Si(100)-(2×1), with one NH2 and one H on each dimer, and every NH2 on the same side of the row, etch step (*Si)2(*SiH)Si(NH2) + HF(g) + H2O(g) → (*Si)2SiF(NH2) + *SiH2 + H2O(g) (HF breaking the Si-Si dimer bond, with H2O as the proton's relay), 1.18 nm² cell; transition-state theory on HSE06-D3(BJ)//r2SCAN+rVV10 (remark: r2SCAN+rVV10 missed its lab check on barriers); log10 of the elementary-step rate constant in s⁻¹ from the adsorbed state at T = 25 °C: -22.4; log10 of the elementary-step rate constant in s⁻¹ from the adsorbed state at T = 250 °C: -7.2; log10 of the elementary-step rate constant in s⁻¹ from the adsorbed state at T = 600 °C: 0.9
β-Si<sub>3</sub>N<sub>4</sub>(0001) slab with 6.0 NH<sub>2</sub> and 6.0 NH surface sites per nm², reaction Ga-N-H* + BCl3 → Ga-N-BCl2* + HCl (next cycle's ligand exchange; following N-H* + GaMe3 → N-GaMe2* + CH4 and then N-GaMe2* + NH3 → N-GaMe(NH2)* + CH4 and then N-GaMe(NH2)* + NH3 → N-Ga(NH2)2* + CH4; the grafted Ga is bonded to one N and one NH2 of the surface), lateral cell size 1.50 nm²; transition-state theory on HSE06-D3(BJ)//r2SCAN+rVV10 with a ωB97M-V cluster correction (remark: r2SCAN+rVV10 missed its lab check on barriers; the products lie above the transition state); log10 surface reaction rate constant (s⁻¹, from the adsorbed state, 100 °C): 0.9; log10 surface reaction rate constant (s⁻¹, from the adsorbed state, 200 °C): 3.5; log10 surface reaction rate constant (s⁻¹, from the adsorbed state, 300 °C): 5.2; log10 surface reaction rate constant (s⁻¹, from the adsorbed state, 400 °C): 6.4
a-SiO<sub>2</sub> with 4.1 OH/nm², reaction O-H* + O-Cu(dmap)* → (O)2Cu* + Hdmap (later ligand exchange; following O-H* + Cu(dmap)2 → O-Cu(dmap)* + Hdmap; the grafted Cu is bonded to one O of the surface; dmap = 1-dimethylamino-2-propoxo), lateral cell area of 1.45 nm²; transition-state theory on rev-vdW-DF2//r2SCAN+rVV10 (remark: r2SCAN+rVV10 missed its lab check on barriers; may be largely strain; one patch of a glass that a learned potential made; the products lie above the transition state; this method's largest rise lies between other states); log k (base 10, s⁻¹) relative to the beginning of the reaction pathway, T = 100 °C: 11.6; log k (base 10, s⁻¹) relative to the beginning of the reaction pathway, T = 200 °C: 11.9; log k (base 10, s⁻¹) relative to the beginning of the reaction pathway, T = 300 °C: 12.1; log k (base 10, s⁻¹) relative to the beginning of the reaction pathway, T = 400 °C: 12.2